Calculated properties

Crystal	Case	Functional	Remark	ΔE_seg for the lowest-energy segregation site, bulk CoSi2 substitutional reference (negative = attractive) [eV]
Cl substituting for Co at the Σ5 (310)[001] symmetric tilt grain boundary in fluorite CoSi2	1 solute atom per 0.89 nm²	RPBE	not checked against measurements	-0.43
Mn substituting for Si at the coincidence interface of Si-terminated CoSi2(111) with Ru(0001)	one solute atom per 0.86 nm², matched at 7:13 surface cells, rotated by 5.2°, Ru strained by 2% and 2%	PBEsol	not checked against measurements; an idealized interface, with no sites tried inside the Ru	0.07